First-principles data

Within r2SCAN+rVV10, a (111)-cut slab of cubic ZrO2 (P-43m) with 5 cationic layers and vacuum on both sides (with 2 adsorbed H2O per face in a 45 Å² surface unit cell) (remark: not checked against measurements; the film left that phase as it relaxed, and what it became depends on the search; sensitive to the arrangement of H) is found to have a bond length averaged over cation layer 1 counting inward from the surface with the higher vacuum level E_vac of 2.131 Å, a bond length averaged over cation layer 2 counting inward from the surface with the higher vacuum level E_vac of 2.144 Å, a bond length averaged over cation layer 3 counting inward from the surface with the higher vacuum level E_vac of 2.151 Å, a bond length averaged over cation layer 4 counting inward from the surface with the higher vacuum level E_vac of 2.152 Å and a bond length averaged over cation layer 5 counting inward from the surface with the higher vacuum level E_vac of 2.149 Å.
Within r2SCAN+rVV10, an isolated slab with 8 metal-atom layers built from bulk P42/nmc Hf0.5Zr0.5O2 in the (110) orientation (indices based on a 3.6 × 3.6 × 5.2 Å unit cell, layered Hf/Zr ordering, bare surfaces) (remark: not checked against measurements; it may have no barrier to the lower form; only metastable) is found to have an avg. bond length (cation layer no. 1 from the surface, top/bottom avg.) of 2.063 Å, an avg. bond length (cation layer no. 2 from the surface, top/bottom avg.) of 2.127 Å, an avg. bond length (cation layer no. 3 from the surface, top/bottom avg.) of 2.142 Å and an avg. bond length (cation layer no. 4 from the surface, top/bottom avg.) of 2.144 Å.